* C16H13Cl2FN2OS (P-1): r²SCAN+rVV10 average electron effective mass 23.00 mₑ
* tetragonal PaCu4Al2 (No. 139): DFT (r2SCAN) real permittivity ε′ at 633 nm 0.55, optical dielectric constant (imaginary part, 633 nm) 29
* monoclinic Ti2WC3 (No. 12): DFT (r2SCAN) reflectance at 450 nm 39 %, reflectance at 550 nm 37 %, reflectance at 633 nm 38 %, reflectance at 650 nm 39 %
* Co3Ir (P-6m2): DFT (r2SCAN) magnitude of the Co spin magnetic moment with spin-orbit coupling 2.01 Bohr magnetons, magnitude of the Ir spin magnetic moment with spin-orbit coupling 0.44 Bohr magnetons, net spin moment μS from a spin-orbit calculation 6.02 μB per formula unit
* monoclinic V3SIBr6 (No. 8): r²SCAN+U+rVV10 intralayer electron effective mass 3.0 mₑ, electron DOS effective mass 3.3 mₑ, effective DOS Nc (T = 300 K) 1.5e+20 cm^-3, gap to the next-higher conduction band in the same spin channel 0.10 eV, energy offset to the CBM of the other spin channel 1.13 eV, hole effective mass mh* 4.4 mₑ
* SrAg3Bi2 (C2/m): r²SCAN+rVV10 DOS(EF) (with SOC) 0.23 per eV per atom
* ScMgRuPd (P4mm): DFT (r2SCAN) Sc 3d projected DOS at the Fermi level (states/eV per Sc atom) 0.43, Ru 4d projected DOS at the Fermi level (states/eV per Ru atom) 0.60, Pd 4d projected DOS at the Fermi level (states/eV per Pd atom) 0.13
* CsRu2O8 (R-3m): DFT (r2SCAN) mean interband ε″ (800–2500 nm) 0.01
* triclinic C32H26CoF6N4O6 (No. 2): r²SCAN+rVV10 mean atomic volume 9.6 A^3/atom
* LaY2Mg3RhIr2 (Amm2): DFT (r2SCAN) DOS(EF) (with SOC) 0.54 per eV per atom, atomization energy per atom with SOC 4.56 eV atom⁻¹
* orthorhombic Y3AlGe3 (No. 63): DFT (r2SCAN) shear modulus μ 56.0 GPa, Young's modulus 138 GPa, transverse contraction ratio 0.23, crystallographic density Dx 5.60 g cm⁻³, hydrostatic bulk modulus 84.5 GPa, universal anisotropic index 0.23
* orthorhombic Cs3MoS4 (No. 62): r²SCAN+rVV10 mean atomic volume 34.5 A^3/atom